Q: What does GGA-PBEsol give for Al2 Ir3 Mn3 Ta3 Tl1 (Imm2, no. 44) (remark: without LO-TO splitting)?
A: The top optical phonon is 324 cm⁻¹.

Q: What does rVV10 give for Nb2 O11 W2 (R-3m, no. 166) (remark: without LO-TO splitting)?
A: The top optical phonon is 1005 cm⁻¹.

Q: What does r²SCAN give for ScTaO4 (I41/a) (remark: without LO-TO splitting)?
A: The top optical phonon is 811 cm⁻¹.

Task: estimate the HISS result for Ce1 O4 Sn1 (P4/mmm, no. 123) (-4.5% biaxial strain in (001), no Poisson relaxation) (remark: without LO-TO splitting).
Answer: top optical phonon 733 cm⁻¹

Task: estimate the PET-OMAD-S (machine-learned potential) result for C1 Ge2 Si4 Sn1 (Pm, no. 6) (biaxial ε$_∥$ = -1%, (001) plane) (remark: without LO-TO splitting).
Answer: top optical phonon 742 cm⁻¹

Q: What does GGA-PBEsol give for Hf2ZrGa3Al6 (Fmmm) (+1.6% biaxial strain in the (001) plane, other dimensions held) (remark: without LO-TO splitting)?
A: The top optical phonon is 313 cm⁻¹.

Q: What does r²SCAN give for ordered Hg$_{0.5}$Zn$_{0.5}$S$_{0.25}$Te$_{0.75}$ (Pm, no. 6) (at 4 gigapascals) (remark: without LO-TO splitting)?
A: The top optical phonon is 268 cm⁻¹.

Task: estimate the MACE-MPA-0 (machine-learned potential) result for Rh3PtAl4 (P4/mmm) (remark: without LO-TO splitting).
Answer: top optical phonon 349 cm⁻¹